HSE06 predicts that Au incorporated on the Hf sublattice in HfZrO4 in Pc (polar orthorhombic phase, Hf and Zr in alternate (001) planes, charge 0, spin 1/2, about C1 symmetry, nucleus: Au with 5 O at 2.00 to 2.20 Å, part of the defect, 2.2 Å from the atom with the most spin) has a net spin on the atom (in its Voronoi cell) of 0.335 electrons, a net s spin on the atom (in its PAW sphere) of 0.008 electrons, a net p spin on the atom (in its PAW sphere) of 0.005 electrons and a net d spin on the atom (in its PAW sphere) of 0.303 electrons.

r2SCAN predicts that an In atom (bonded to 6 O; 2.81 Å from the defect) at interstitial H (charge +1; as a hydroxyl; nearest metals In at 2.8 Å, Zn at 2.8 Å, In at 2.9 Å, Ga at 3.4 Å and In at 3.7 Å) in amorphous In-Ga-Zn oxide (In:Ga:Zn = 10:1:1) (remark: such values missed their lab check, which had only other elements; a learned potential made the glass; includes a lasting rearrangement of the glass) has a quadrupole coupling C_Q of ¹¹⁵In of -237 MHz and a field-gradient asymmetry η of 0.73.

PBEsol gives Rh diffusion along the (10-11)[1-210] symmetric tilt grain boundary in hcp Ru (remark: the same calculation in r2SCAN missed its lab check) a migration barrier of the pair of substitutional Rh and a vacancy on Ru sites (along [1-210]) of 1.99 eV and a migration barrier of the pair of substitutional Rh and a vacancy on Ru sites (along [10-1-2]) of 2.59 eV.

HISS predicts that a Ga dangling bond with three N back-bonds and added SH near the SiO2 interface on the polar faces of GaN (0.6 Å deep in GaN, interface 1, Ga-face (0001) GaN/SiO2) (remark: one site in one model; a lower structure may be missing; the passivant also bonds to other atoms; a nearby site is lower; a lower state of another sort isn't counted; its depth differs with its charge; the same calculation in HSE06 missed its lab check) has a transition level above valence band of GaN (+2/0) of 0.94 eV.

HSE06 predicts that a Ge atom (bonded to 1 F at 1.73 Å, 1 O at 1.74 Å and 2 Ge at 2.43 to 2.47 Å; bonded to the added F; 0.9 Å into the Ge from the interface) at a Ge dangling bond (backed by two Ge and one O) with added F (charge 0; 0.1 Å into the Ge from the interface) in a stack of GeO2/Ge(001) interface (remark: one small model of the interface) has an intrinsic-atomic-orbital (IAO) charge of Ge (ground state) of 1.00 e.

r2SCAN predicts that an O atom (bonded to 1 In, 1 Ga and 2 Zn at 1.91 to 2.24 Å) in amorphous In-Ga-Zn oxide (In:Ga:Zn = 1:3:6) (defect-free, quenched sample 5) (remark: such values missed their lab check; a learned potential made the glass) has a quadrupole coupling C_Q of ¹⁷O of -3.99 MHz and a field-gradient asymmetry η of 0.64.

harmonic transition-state theory on r²SCAN+rVV10//rev-vdW-DF2 predicts that the elementary step Al(C2H5)3* → Al(C2H5)2* + C2H5* on θ-CuAl2(001) (Al termination) precovered with 2.2 hexafluoroacetylacetonate (hfac) per nm² (1.83 nm² cell, hfac: hexafluoroacetylacetonate) (remark: the same calculation in rev-vdW-DF2 missed its lab check on clean surfaces' barriers; the barrier may be too high, as the path starts above the reactants' lowest state; the surface itself rearranges; counts from the reactant's rearranged layer; the top may be too high, as its layer is in a higher form than the reactant's; the search may have missed a lower arrangement of the layer; any barrier to entering the layer is left out; only an estimate, as no saddle converged; may be too fast, as any rise to the separated fragments isn't counted) has a log10 of the reaction probability per collision from the gas (300 °C, if the layer doesn't block it) of -4.1.

PBEsol on HSE06 geometries predicts that a complex of Mn incorporated on the Ga sublattice and the F interstitial in GaN (charge +1, spin 1, about Cs symmetry, nucleus: N with 1 Mn at 1.90 Å and 3 Ga at 1.97 to 2.10 Å, 1.9 Å from the atom with the most spin, mean of 2 alike) (remark: may be spin-contaminated) has an isotropic ¹⁴N hyperfine coupling a of -0.98 MHz, an axial ¹⁴N hyperfine coupling b (A∥ = a + 2b) of -1.78 MHz, a quadrupole coupling eQVzz/h of ¹⁴N of 1.67 MHz and a net spin on the atom (in its Voronoi cell) of -0.036 electrons.

HSE06 ΔSCF on r²SCAN+rVV10 geometries predicts that a surface Hf atom (bonded to 3 O and 3 F, and to Br of the adsorbate; 2.7 Å below the adsorbate-free surface's top heavy atom) beside intact adsorbed HBr on a-HfO2 (6.7 F/nm²) (at a coverage of 0.84/nm²) (remark: its lab check passed, but had no case like this; one small patch, and a learned potential made the glass; the surface is metastable, as it has a lower form; at best metastable, as a reacted form is lower; a bond of the surface opens; less sure for a transition metal in a compound) has a core-level Hf 4f7/2 binding-energy shift (relative to the substrate's own line) of 0.72 eV.

r2SCAN predicts that In impurity in the Σ5 (001) twist GB of bcc Mo (most compressed Mo substitutional site, solute coverage 1/0.99 nm⁻²) (remark: this method missed its lab check) has a segregation energy from a substitutional site in bulk Mo (negative if bound) of -0.21 eV.

r²SCAN+rVV10 predicts that a single Fe adatom on Cl-terminated Si(111) (one Cl per surface Si atom) (remark: this method missed its lab check on barriers; the adatom is metastable, as it's lower once it enters or rearranges the surface; it may sink or react before it hops) has a hopping diffusion barrier in the easiest direction of 0.799 eV.

PBEsol gives the band of the scissor of CH2 bonded to C and Zn (one mode per cell) at the reacting site after the step ZnEt2 → ZnEt* + Et* on pristine Rh(111) slab (in-plane cell area of 1.0 nm²) (remark: not checked against measurements; the product may have lower forms) an infrared intensity (per cell, field normal to the surface) of 0.1 km/mol.

r²SCAN + harmonic transition-state theory predicts that an oxygen vacancy near the a-Al2O3/β-Ga2O3(-201) interface (0.7 Å into the amorphous Al2O3 from interface 2, total charge +2, reaction: H in the O vacancy + H on a nearby anion → the vacancy + H2) (remark: one path at one site in one model; the reactants have a lower arrangement; only H's modes are counted, with one too many at the saddle; no tunnelling; not checked against measurements) has a kinetic isotope effect on the forward rate, hydrogen over deuterium (at 125 °C) of 2.4 and a kinetic isotope effect on the forward rate, hydrogen over deuterium (at 400 °C) of 1.6.

RPBE on r²SCAN+rVV10 geometries gives Ta on free-standing 1L h-BN with a V_B under +4% biaxial strain (tensile) (remark: the same calculation in r2SCAN+rVV10 missed its lab check) a binding energy (at its deepest site, against the free atom, positive if bound) of 11.07 eV, an energy relative to the free atom (at the transition state for passing through) of -10.60 eV, an energy relative to an adatom on the pristine sheet (at its deepest site) of -10.71 eV and an energy relative to an adatom on the pristine sheet (at the transition state for passing through) of -10.25 eV.

r2SCAN predicts that Ag interstitial in a-Zn2SiO4 (charge state +2, EF at midgap, averaged over the lowest-energy site of each cell) (remark: not checked against measurements; a learned potential made the glass) has a solution energy (against bulk Ag) of 1.97 eV and a solution energy (against a free Ag atom) of -0.90 eV.

PBEsol (partly with r²SCAN force constants) + T-matrix and Boltzmann transport predicts that Co incorporated on the Al sublattice in AlN (1 × 10^20 defects per cm^3, each with charge +1 and 5 unpaired electrons, no scattering by free carriers, mean over crystal directions) (remark: the same calculation in r2SCAN missed its lab check on dopants that give free carriers; the defect's scattering is probably a little low; leaves out scattering by the defect's spin or reorientation) has a reduction of the lattice thermal conductivity at 300 K of 46 % and an added thermal resistivity at 300 K of 2.7 m K/kW.